Computed values

Compound	Symmetry	System	Method	Remark	Result
La2Rh4AuGe3	P-4m2, no. 115	-	r²SCAN	-	quadrupole coupling size (Au) 15.5 MHz; highest NQR line (Au) 7.76 MHz
Ba7LaRh3	R3m	-	r2SCAN+rVV10	-	plasma frequency 2.39 eV; rms Fermi velocity 4.18 ×10⁵ m/s; resistivity times mean free path 37.0 ×10⁻¹⁶ Ω m²; lowest plasma frequency 2.39 eV; highest plasma frequency 2.41 eV; resistivity times mean free path along best axis 35.9 ×10⁻¹⁶ Ω m²
chromium aluminum carbide MAX phase	P63/mmc, no. 194	-	r2SCAN + spin-orbit coupling	-	orbital moments (spins along c, Cr) -0.002 μB; orbital moments (spins along [120], Cr) 0.003 μB
Cu2IrO6	Pnnm, no. 58	Ir-193 Moessbauer spectrometry	r²SCAN	-	quadrupole splitting (Ir) -2.21 mm/s; field gradient Vzz (Ir) -14.3 ×10²¹ V/m²; field gradient's asymmetry (Ir) 0.19
Y2Ni2Ir2P3	I-4m2, no. 119	-	r²SCAN	-	field gradient Vzz (Ir) 1.98 ×10²¹ V/m²; field gradient's asymmetry (Ir) 0.26; quadrupole coupling size (Ir) 39.0 MHz; highest NQR line (Ir) 19.7 MHz
Sr2AuZn4Sn3	P-4m2, no. 115	-	r²SCAN	-	quadrupole coupling size (Au) 101 MHz; highest NQR line (Au) 50.7 MHz
Zr(0001)/HfC(110) interface	-	-	r2SCAN+rVV10	-	work of separation 4.77 J/m²; work of adhesion (at most twice the metal's surface energy) 3.90 J/m²; contact angle 0 degrees
Mg7IrPt2	P3m1, no. 156	-	r²SCAN	-	field gradient Vzz (Ir) 1.59 ×10²¹ V/m²; field gradient's asymmetry (Ir) 0.00; quadrupole coupling size (Ir) 31.5 MHz; highest NQR line (Ir) 15.7 MHz
PdAgAu2Sn6	P21/c, no. 14	-	r²SCAN	-	field gradient Vzz (Au) 11.6 ×10²¹ V/m²; field gradient's asymmetry (Au) 0.16; quadrupole coupling size (Au) 153 MHz; highest NQR line (Au) 76.8 MHz
CaLaCo	Cmcm	-	r2SCAN + spin-orbit coupling	-	magnetic anisotropy constant 0.010 MJ/m³; magnetic anisotropy energy 0.0060 meV per magnetic atom
Sr6IrPt	Amm2, no. 38	Ir-193 Moessbauer spectrometry	r2SCAN+rVV10	-	quadrupole splitting (Ir) -0.87 mm/s; field gradient Vzz (Ir) -5.18 ×10²¹ V/m²; field gradient's asymmetry (Ir) 0.72
potassium magnesium carbonate	R-3m, no. 166	for T = 300 K	r²SCAN	-	median free path (heat carriers) 9.0 nm; median lifetime (heat carriers) 3.1 ps
MgIrAuZn	Pmmm, no. 47	Ir-193 Moessbauer spectrometry	r²SCAN	-	quadrupole splitting (Ir) 1.59 mm/s; field gradient Vzz (Ir) 9.90 ×10²¹ V/m²; field gradient's asymmetry (Ir) 0.50
Y3Pd2Si3	Cmcm, no. 63	conduction-band electrons	HSE06 + spin-orbit coupling	-	Seebeck coefficient at 300 K (doping 1e+21 per cm³) 3 μV/K
YPtIn4	Cmcm	-	r²SCAN	-	field gradient Vzz (Pt) 7.89 ×10²¹ V/m²; field gradient's asymmetry (Pt) 0.10
Sr2Pd3PtSn4	P-4m2, no. 115	-	r²SCAN	-	field gradient Vzz (Pt) 5.78 ×10²¹ V/m²; field gradient's asymmetry (Pt) 0.00
AgFe3(SO4)2(OH)6	R-3m	at 300 K	r2SCAN+U	-	lattice thermal conductivity 1.0 W/(m K); isotopically pure lattice thermal conductivity 1.0 W/(m K); lattice thermal conductivity in 100 nm grains 1.0 W/(m K); lattice thermal diffusivity 0.41 mm²/s; heat capacity weighted anharmonic linewidth percent of frequency 4.4; cubic forces at classical thermal displacements percent of harmonic 15
DyIr2Si2	I4/mmm	-	r²SCAN	-	lowest plasmon 17.37 eV; width of hyperbolic range 0.00 eV
monoclinic double perovskite Sr2InNbO6	-	Sr vacancy	HSE06	-	transition level above valence band (+2/+1) 0.74 eV
Mg2Au2Sn	P4/mbm, no. 127	-	r²SCAN	-	field gradient Vzz (Au) -8.99 ×10²¹ V/m²; field gradient's asymmetry (Au) 0.86
Ca2Sc2Si2O	I4/mmm	-	HSE06 + spin-orbit coupling	-	undoped conductivity over relaxation time (300 K) 14 ×10¹⁸ per Ω m s; undoped conductivity over relaxation time (600 K) 19 ×10¹⁸ per Ω m s; undoped conductivity over relaxation time (900 K) 25 ×10¹⁸ per Ω m s
Ba2BiInS5	Cmc21, no. 36	-	HSE06 + spin-orbit coupling	-	undoped conductivity over relaxation time (a, 900 K) 5.7e-05 ×10¹⁸ per Ω m s; undoped conductivity over relaxation time (b, 900 K) 6.5e-06 ×10¹⁸ per Ω m s; undoped conductivity over relaxation time (c, 900 K) 1.6e-05 ×10¹⁸ per Ω m s
HfRhIrPt	Pmmm, no. 47	Ir-193 Moessbauer spectrometry	r²SCAN	-	quadrupole splitting (Ir) -1.03 mm/s; field gradient Vzz (Ir) -6.69 ×10²¹ V/m²; field gradient's asymmetry (Ir) 0.07
gamma-indium(III) selenide	-	conduction-band electrons	HSE06 + spin-orbit coupling	-	highest power factor over relaxation time (300 K) 1.6 ×10¹⁰ W/(m K² s)
Th2CuAuAl6	P4mm, no. 99	-	r²SCAN	-	field gradient Vzz (Au) 6.51 ×10²¹ V/m²; field gradient's asymmetry (Au) 0.00
Mg8Ag2Au	C2/m, no. 12	-	r²SCAN	metallic, and in good metals electrons carry most of the heat	longitudinal sound speed 4.34 km/s; transverse sound speed 2.37 km/s; mean sound speed 2.64 km/s; Debye temperature 290 K; minimum lattice thermal conductivity 0.69 W/(m K)
Ba3VO6	Cmc21, no. 36	-	r2SCAN shifted to the HSE06 gap	-	refractive index at 589 nm 1.58
LaCuFeO4(O2)	P1, no. 1	-	r2SCAN+U	-	rms displacement at 298 K (La, a) 0.082 Å; rms displacement at 298 K (La, b) 0.102 Å; rms displacement at 298 K (La, c) 0.081 Å; rms displacement at 298 K (Cu, a) 0.107 Å; rms displacement at 298 K (Cu, b) 0.097 Å; rms displacement at 298 K (Cu, c) 0.091 Å
La3Ag3Zn	C2/m, no. 12	-	r²SCAN	-	field gradient Vzz (Zn) 4.13 ×10²¹ V/m²; field gradient's asymmetry (Zn) 0.31; quadrupole coupling size (Zn) 12.2 MHz; highest NQR line (Zn) 3.59 MHz
Zr3Zn3C	Fd-3m, no. 227	-	r²SCAN	-	lowest plasmon 16.14 eV
Sr5Ta4O15	P-3c1	electrons	r2SCAN + spin-orbit coupling	-	highest power factor over relaxation time (with a coefficient of at least 100 microvolt per K, 300 K) 4.1 ×10¹⁰ W/(m K² s)
Sc3Pt2Au	P4/mmm, no. 123	Au-197 Moessbauer spectrometry	r²SCAN	-	quadrupole splitting (Au) 0.24 mm/s; field gradient Vzz (Au) 2.24 ×10²¹ V/m²; field gradient's asymmetry (Au) 0.00